Simulation summary

r²SCAN gives an O vacancy with added NH near the interface of amorphous Al2O3 on amorphous InGaZnO4 (in the amorphous InGaZnO4, 0.2 Å away from interface 1) (remark: one site in one model; a metastable level in HSE06; the glass itself may hold the carrier; the passivant doesn't stay bonded at the defect; includes a wider rearrangement of the stack; an unsure charge correction; the same calculation in HSE06 missed its lab check) an E_t − E_v (+5/+4), a-InGaZnO4 of 1.03 eV.
HISS predicts that interstitial O near the interface in model 2 of a-SiO2 on a-InGaZnO4 (6.3 Å into the amorphous InGaZnO4 from interface 2, bonded to 1 Ga + 1 In + 1 Zn at charge +2, bonded to 1 Ga + 1 In + 1 Zn at charge -2) (remark: one site in one model; a metastable level in HSE06; the glass itself may hold the carrier; the defect moves or rebonds away from this site; its depth differs with its charge; the same calculation in HSE06 missed its lab check) has an E_t − E_v (0/-1), a-InGaZnO4 of 2.75 eV.
TASK predicts that O_i point defect near the interface of a-HfO2 on a-InGaZnO4 (InGaZnO4 (amorphous), 5.9 Å in from interface 2, first coordination shell 1 In + 1 O + 1 Zn at defect charge 0 vs. 1 Ga + 1 In + 1 Zn at -2) (remark: one site in one model; a metastable level in HSE06; the glass itself may hold the carrier; its depth differs with its charge; the same calculation in HSE06 missed its lab check) has an E_t − E_v (-1/-2), a-InGaZnO4 of 0.51 eV.